Computed values

| compound | space group | functional | theoretical bandgap energy [eV] |
|---|---|---|---|
| cubic CdPbO3 (cadmium lead oxide) | Pm-3m | PBE | 0.00 |